tetragonal polymorph of Hf₀.₅Zr₀.₅O₂ (P42/nmc) with 3.12% of its cation sites taken by Ca and 3.12% by W, stress-free, one quasi-random Hf15Zr15CaWO64 cell / r2SCAN+rVV10 / Born effective charge Z* of Ca (average) 2.51 e / Born effective charge Z* of Hf (average) 5.33 e / Born effective charge Z* of Zr (average) 5.40 e / Born effective charge Z* of W (average) 6.15 e / Born effective charge Z* of O (average) -2.65 e